First-principles data

orthorhombic Ni3AgCu2Ge2 (Pmm2), lattice fixed to that of Ni3AgCu2Sn2 by revPBE => calculated bandgap 0.0 eV
tetragonal OsTcO6 (P4/mmm) by DFT (r2SCAN) => calculated bandgap 0.0 eV
orthorhombic KMgHBr2 (Pmmm), lattice fixed to that of RbMgHBr2 by DFT (LDA) => calculated bandgap 3.7 eV
Mn3Se2 (P4mm), +4.5% shear strain between [100] and [001] by WC => calculated bandgap 0.0 eV